Computed values

tetragonal TiAu2 (I4/mmm), (001) surface, 16.9 Å thick; r2SCAN; electronic density of states near the Fermi level (within about 0.2 eV) 0.679 states/eV per atom; spin polarization near the Fermi level 27.98 %; highest spin magnetic moment among all atomic sites 0.716 Bohr magnetons
trigonal TiS2 (P-3m1), atomically thin sheet, 2-layer slab; PBEsol (remark: doubtful); electronic density of states near the Fermi level (within about 0.2 eV) 0.154 states/eV per atom
monoclinic NbVC (P2_1/m); optB88-vdW; electronic density of states near the Fermi level (within about 0.2 eV) 0.577 states/eV per atom
tetragonal NaPd3 (I4/mmm); PBEsol; electronic density of states near the Fermi level (within about 0.2 eV) 1.151 states/eV per atom; mean carrier speed at the Fermi energy 2.151 10⁵ m/s
hexagonal VMoN2 (P6_3/mmc), (10-10) surface, 7.3 Å thick; PBE; electronic density of states near the Fermi level (within about 0.2 eV) 0.498 states/eV per atom
hexagonal TaNbC2 (P-6m2), (11-20) surface, 11.0 Å thick; r2SCAN; electronic density of states near the Fermi level (within about 0.2 eV) 0.278 states/eV per atom
ZrTiN2 (P-6m2); PW91; electronic density of states near the Fermi level (within about 0.2 eV) 0.276 states/eV per atom
cubic Ra (Im-3m), (110) surface, 17.9 Å thick; r2SCAN; electronic density of states near the Fermi level (within about 0.2 eV) 1.070 states/eV per atom
bcc Fe; BLYP; electronic density of states near the Fermi level (within about 0.2 eV) 1.078 states/eV per atom; mean carrier speed at the Fermi energy 3.537 10⁵ m/s; spin polarization near the Fermi level 8.32 %; highest spin magnetic moment among all atomic sites 2.375 Bohr magnetons; vs experimental value: ordered moment = 2.2 μB (bcc, for Fe, 0 K, neutron diffraction)
trigonal AuAgSn2 (P-3m1), (10-10) surface, 7.4 Å thick; LDA; electronic density of states near the Fermi level (within about 0.2 eV) 0.560 states/eV per atom
rhombohedral CoZnAsBr (R3m); LDA; electronic density of states near the Fermi level (within about 0.2 eV) 0.354 states/eV per atom; mean carrier speed at the Fermi energy 3.637 10⁵ m/s
monoclinic AgP2VSe6 (C2); r2SCAN+D3(BJ) (remark: doubtful: the run may have ended in a false, metastable or unconverged electronic or spin state); electronic density of states near the Fermi level (within about 0.2 eV) 0.437 states/eV per atom; spin polarization near the Fermi level 98.37 %; highest spin magnetic moment among all atomic sites 2.104 Bohr magnetons
monoclinic WMo6 (C2/m), (110) surface, 8.6 Å thick; PBEsol; electronic density of states near the Fermi level (within about 0.2 eV) 0.922 states/eV per atom
rutile VO2 (P42/mnm), (001) surface, 5.7 Å film; PBE; electronic density of states near the Fermi level (within about 0.2 eV) 0.494 states/eV per atom; spin polarization near the Fermi level 99.20 %; highest spin magnetic moment among all atomic sites 1.122 Bohr magnetons
AgAl (R-3m), (10-11) surface, 10.2 Å film; PBE (remark: doubtful); electronic density of states near the Fermi level (within about 0.2 eV) 0.291 states/eV per atom
CoGe, (100) slab, ~11 Å thick, outermost Co replaced by Pt; PBEsol; electronic density of states near the Fermi level (within about 0.2 eV) 0.523 states/eV per atom